Calculated properties

[RPBE on rescaled PBEsol geometries] Ni in Fm-3m, no. 225, free-standing (111) slab, 1 nm thick,, 5-layer slab at 300 K, current in the [10-1] direction (remark: not checked against measurements): ballistic conductance per width = 20.7 G₀/nm, ballistic conductance per cross-sectional area = 1.56 ×10¹⁵ S/m², ratio to the bulk's ballistic conductance per area = 0.896, ratio to the bulk's conductivity (at the same constant relaxation time) = 0.881, share of the ballistic conductance in the majority spin channel = 33 %
[r2SCAN on HSE06 geometries] low quartz (SiO2), Cd atom occupying a Si lattice site, q = +2, S = 2, approximate C2 symmetry (remark: a lower, rearranged state exists; the ground state is unsure): net spin on all the Cd atoms = 0.02 electrons, net spin on all the O atoms = 4.05 electrons, net spin on all the Si atoms = -0.07 electrons
[r2SCAN ΔSCF on HSE06 geometries] Hf0.5Zr0.5O2/SiO2/Si(001), O atom (bonded to 1 Si at 1.65 Å, 1 Hf at 2.14 Å and 1 Zr at 2.25 Å; 2.8 Å from the defect's centre; 0.8 Å into the amorphous SiO2 from the SiO2/Hf0.5Zr0.5O2 interface nearest the channel's lower face) at an O vacancy (charge 0; 0.1 Å into the amorphous SiO2 from the SiO2/Hf0.5Zr0.5O2 interface nearest the channel's lower face) in a stack (remark: atoms' shifts narrowly missed their lab check; one small model of the interface): core-level O 1s binding-energy shift (relative to the same atom without the defect) = 0.02 eV
[ωB97X-D3(BJ)] metathesis reaction RhCl3 + BBr3 → RhBrCl2 + BBr2Cl in the gas phase (remark: a ground state's spin is unsure): Rh-Br distance (new bond in the first product) = 2.29 Å, Rh-Br Mayer bond order (new bond in the first product) = 1.13, Hirshfeld charge on the Rh in the first product = 0.44 e
[HSE06] sapphire (Al2O3), interstitial Ni atom, net magnetization 1 μB (q = +1), 0 μB (q = 0): transition level above valence band (+1/0) = 6.22 eV, transition level below conduction band (+1/0) = 1.90 eV
[rev-vdW-DF2] H2O adsorbed on Ru(10-15) precovered with 1.2 chd per nm², 1.69 nm² cell, chd: 1,3-cyclohexadiene: net Bader charge on the adsorbate = -0.02 e, work function change on adsorption = 0.02 eV, highest harmonic wavenumber of the adsorbate = 3420 cm-1
[r2SCAN + T-matrix] InN, B atom occupying an In lattice site, spin-1/2 defect with net charge +1, B in an off-center position (remark: not checked against measurements; the defect's scattering is probably a little low; a charged defect's resonance can depend on the cell's size; leaves out scattering by the defect's spin or reorientation): lowest resonant phonon-scattering frequency (sharp or broad, from the scattering phase shifts) = 4.5 THz
[optB86b-vdW on r2SCAN geometries] IrAl in Pm-3m, no. 221, vacancy-assisted La migration, substituting for Al, as a complex with a vacant Al site (remark: not checked against measurements; an upper bound; activation energies built on it missed their lab check): migration barrier (in all three dimensions) = 1.97 eV, top of the highest hop in which the guest moves (above the lowest guest-vacancy pair) = 0.35 eV
[harmonic transition-state theory on rev-vdW-DF2] SiH2Cl2(ads) → SiH2Cl(ads) + Cl(ads) on RhSi(011) (MnP structure, b < a < c), Si termination, Si precoverage 12.6 nm⁻², surface cell area 1.58 nm² (remark: this method missed its lab check on clean surfaces' barriers; the surface itself rearranges; the search may have missed a lower arrangement of the layer): log10 of the backward rate constant in s⁻¹ (300 °C, per site at unit coverages) = 0.7
[r2SCAN+rVV10] β-Si3N4(10-10) with surface group densities of 4.5 nm⁻² for NH2 and 4.5 nm⁻² for NH, etch step (*N)3Si(NH2) + HF(g) + NH3(g) → (*N)2SiF(NH2) + *NH + NH3(g) (HF breaking the Si-N back bond, with NH3 as the proton's relay), 1.32 nm² surface cell: computed gap of the thin slab with its surface states (before the step) = 4.13 eV, computed gap of the thin slab with its surface states (after the step, with any gaseous product gone) = 4.23 eV
[harmonic transition-state theory on r2SCAN+rVV10//rev-vdW-DF2] reaction Ni(CH2CHCH)* → Ni* + CH2CHCH* on Ni-terminated δ-Ni2Si(100) (axes b < a < c) precovered with 8.6 SiCl per nm², surface cell area 1.05 nm² (remark: the same calculation in rev-vdW-DF2 missed its lab check on clean surfaces' barriers; the layer rearranges into a lower form than its reference; the surface itself rearranges; the layer rearranges into a higher form than its reference, and a lower one may exist; the layer has a lower arrangement that the search missed; the barrier may be far too high, as the path may not begin at the reactant's lowest pose; the saddle has no imaginary mode on a rigid slab): log10 of the backward rate constant in s⁻¹ (300 °C, per site at unit coverages) = 6.5
[harmonic transition-state theory on RPBE//rev-vdW-DF2] SiCl2I(a) → SiClI(a) + Cl(a) on Ti5Si3(0001)-Si/Ti (remark: the program warned about an electronic state; the barrier may be too low, as DFT didn't follow the whole path): log10 of the forward rate constant in s⁻¹ (200 °C) = 6.4, log10 of the forward rate constant in s⁻¹ (300 °C) = 7.6, log10 of the forward rate constant in s⁻¹ (400 °C) = 8.4, log10 of the backward rate constant in s⁻¹ (300 °C, per site at unit coverages) = -3.6
[HSE06] monoclinic ZrO2 in P21/c, no. 14, Cl-Mg pair (Cl_{O}–Mg_{Zr}), charge 0, spin 1/2, on the O site with 3 Zr at a mean 2.09 Å, about C1 symmetry, nucleus: Zr with 6 O at 2.05 to 2.25 Å and 1 Cl at 2.67 Å, 5.1 Å from the atom with the most spin (remark: this charge is never the stable one; the isotropic part is numerically unsure by about 3 MHz; the isotropic part lacks core polarization): isotropic ⁹¹Zr hyperfine coupling a = -2.87 MHz
[LAK on r2SCAN geometries] amorphous multicomponent oxide with In, Ga and Zn cations in a mole ratio of 3:1:1, In atom (neighbours O at 2.04, 2.16, 2.39 and 2.51 Å; H at 1.73 Å; nearest metal In at 3.19 Å; 1.73 Å from the defect) at an O vacancy holding one H (charge -1; as H on metal; the missing O was bonded to 2 In and 1 Ga; nearest metals In at 2.0 Å, Ga at 2.2 Å, In at 2.3 Å, In at 3.4 Å and Ga at 3.6 Å) (remark: such values missed their lab check, which had only other elements; a learned potential made the glass; metals trap two of the electrons, and in HSE06 such forms are almost never as stable as charge +1): quadrupole coupling C_Q of ¹¹⁵In = 433 MHz, field-gradient asymmetry η = 0.88
[B3LYP-D4/C-PCM] fifth intermediate in the aqueous cleavage of the Si-O bond of Si(NH2)2(OH)-OSiH3 (a cluster model of silicon oxynitride) by H3PO4 with H3O⁺, 3 further explicit waters, etchant at 1 mol/L, its parts already together, associative path; at this point: adduct: Si-O distance (bond to the leaving group) = 1.712 Å
[rev-vdW-DF2] MoO2F2 on C2H5-precovered Mo(110) (3.6 C2H5/nm²), surface cell area 1.12 nm² (remark: this method missed its lab check on clean surfaces): adsorption energy (negative if bound) = -3.91 eV
[RPBE at r2SCAN's lattice] 4H-SiC, pair made of a Si antisite on the C site and a vanadium atom occupying a Si lattice site, 4H polytype, charge state -1, C_3v symmetry: mean distance from Si to 3 Si neighbours (for the defect's Si) = 2.184 Å
[r2SCAN] MoC in P-6m2, no. 187, vacancy-assisted In migration, substituting for Mo, as a complex with a vacant Mo site (remark: this method missed its lab check): activation energy of diffusion at a fixed vacancy concentration = 2.67 eV
[BEEF-vdW on rev-vdW-DF2 geometries] adsorbate-free Ag(111) surface, ordered monolayer of the amine C18H39N (R-NH2 → RNH2*, R = octadecyl) (remark: not checked against measurements; a small difference, which magnifies errors; at one density or more, not every molecule is bonded to the surface): reaction energy per added molecule (on going from 3.97 to 4.63 per nm², negative if favourable) = -1.6 eV, reaction energy per added molecule (on going from 4.63 to 5.56 per nm², negative if favourable) = -1.4 eV
[binary-encounter-Bethe (BEB) theory on G0W0 levels//ωB97X-D3(BJ)] gaseous IrMe(CO)2, name: dicarbonyl(methyl)iridium (remark: not checked against measurements): total electron-impact ionization cross section at 10 eV = 0.320 Å², total electron-impact ionization cross section at 12 eV = 1.35 Å², total electron-impact ionization cross section at 15 eV = 3.03 Å², total electron-impact ionization cross section at 20 eV = 6.27 Å², total electron-impact ionization cross section at 30 eV = 11.2 Å², total electron-impact ionization cross section at 50 eV = 15.2 Å²
[r2SCAN] Ti in P63/mmc, no. 194, freestanding NW (wire axis ∥ [10-10], D = 0.42 nm), 4 atoms per unit cell: share of the bulk's bonds lost in the ideal cut (bonds of up to 3.45 Å) = 67 %, share of undercoordinated atoms in the ideal cut = 100 %
[PBEsol] polar orthorhombic (Pca21) ZrO2 with Ca on 6.25% of the cation sites and Mo on 6.25% of the cation sites, stress-free, one quasi-random Zr28Ca2Mo2O64 cell: mean static permittivity (at fixed strain) = 29.5, static permittivity along the long axis a (at fixed strain) = 24.2, static permittivity along b (at fixed strain) = 32.0, static permittivity along the polar axis c (at fixed strain) = 32.3
[r2SCAN+rVV10] 1L CuSbP2Se6 (CuInP2S6 prototype), transition state of coherent polarization reversal at fixed lattice (remark: not checked against measurements): shortest Sb-Se distance (Sb with 6 neighbors) = 2.79 Å, longest Sb-Se distance (Sb with 6 neighbors) = 2.98 Å, shortest Cu-Se distance (Cu with 6 neighbors) = 2.42 Å, longest Cu-Se distance (Cu with 6 neighbors) = 3.44 Å
[HSE06-D3(BJ)//r2SCAN+rVV10] otherwise passivated Si(001)-(2×1):Cl surface, reaction B(CH3)3(g) → B(CH3)2* + CH3* (dissociative adsorption) at the two atoms of one dimer (bare Si and bare Si), 2.36 nm² supercell (remark: not checked against measurements): adsorption energy before reaction (negative if bound) = -0.48 eV, reaction energy (from the separated reactants to the product) = -2.32 eV
[r2SCAN] Al3Sc in Pm-3m, L12 structure, in tension along [221], other stresses relaxed: volume change (at 1% tensile strain) = 0.7 %, volume change (at 2.5% tensile strain) = 1.8 %, volume change (at 5% tensile strain) = 3.5 %, volume change (at 7.5% tensile strain) = 5.1 %, volume change (at 10% tensile strain) = 6.4 %, volume change (at 12.5% tensile strain) = 7.7 %
[BEEF-vdW on rev-vdW-DF2 geometries] adsorbate-free Cu(110) surface, ordered monolayer of the carboxylic acid C11H5F17O2 (R-COOH → RCOO* + ½ H2, R = 1H,1H,2H,2H-perfluorodecyl) (remark: this kind of calculation missed its lab check): packing density with the lowest energy per molecule (out of 2.79, 3.19 and 3.72) = 3.72 molecules/nm²
[LAK with a full core hole on r2SCAN geometries] amorphous indium-zinc oxide (1:3 In:Zn), O atom (neighbours Zn at 1.93 Å (which has 4 O), In at 2.07 Å (6 O), In at 2.12 Å (6 O)), melt-quench model no. 5, without defects, 1 eV smearing, energy calibration from the experimental ZnO peak position (remark: not checked against measurements; a learned potential made the glass): peak cross-section of the O K-edge absorption (1st of 5 peaks) = 1.00 Mb, peak cross-section of the O K-edge absorption (2nd of 5 peaks) = 0.71 Mb, peak cross-section of the O K-edge absorption (3rd of 5 peaks) = 0.55 Mb, peak cross-section of the O K-edge absorption (4th of 5 peaks) = 0.41 Mb, peak cross-section of the O K-edge absorption (5th of 5 peaks) = 0.37 Mb
[rev-vdW-DF2] adsorbate-free Rh(111) surface, ordered monolayer of the phosphonic acid C12H24F3O3P (R-PO(OH)2 → RPO3H* + ½ H2, R = 12,12,12-trifluorododecyl), packing density 3.22 molecules/nm², 1 per supercell: number of gauche bonds in the tails = 0 per cell, mean number of bonds to the surface = 2 per molecule, mean bond length from the molecule's O to the surface's Rh = 2.12 Å
[rev-vdW-DF2 with HSE06 band edges] 2H-MoSe2 in P63/mmc, no. 194, Sr atom occupying a Mo lattice site, μi = μi(pure element) for every species (remark: not converged with the cell's size; not checked against measurements): formation energy with Fermi level in mid gap = 2.54 eV, most stable charge with Fermi level in mid gap = -1 e
[DD-PBE0] interstitial O in amorphous In-Ga oxide (In:Ga = 1:1), at a site where it rests at charge 0 as a peroxide ion, with O bonded to In at 2.26 Å, In at 2.31 Å, In at 2.41 Å, and O bonded to In at 2.16 Å, In at 2.30 Å, Fermi level at the conduction band minimum, against ½O2 (remark: a learned potential made the glass; not checked against measurements, and a related check on crystals missed; one site in one model): formation energy (charge 0) = 1.05 eV, formation energy (charge -2) = -1.94 eV
[DD-r2SCAN] CuAu-I ordered InGaAs2, Ag atom occupying a Ga lattice site, net magnetization 0 μB (q = 0), 1 μB (q = -1) (remark: the spin is unsure; such values missed their lab check): vertical emission energy if radiative (electron capture at charge 0) = 0.43 eV, vertical photoionization energy (electron release from charge -1) = 0.52 eV, vertical emission energy if radiative (hole capture at charge -1) = 0.13 eV, vertical photoionization energy (hole release from charge 0) = 0.22 eV
[PBEsol ΔSCF on r2SCAN+rVV10 geometries] OH-terminated anatase TiO2(001) (4.7 terminal OH nm⁻²), C atom (in C6H6N; bonded to H and 2 C; one of 5 alike) of the adsorbed product of the step OH* + aniline → NHPh* + H2O, coverage 0.78 × 10¹⁴ cm⁻² (remark: not checked against measurements; the real surface's full reconstruction is left out; the product may have lower forms): core-level C 1s binding-energy shift (relative to C bonded to H and 2 C in gaseous aniline, C-C 1.39 to 1.40 Å) = -0.64 eV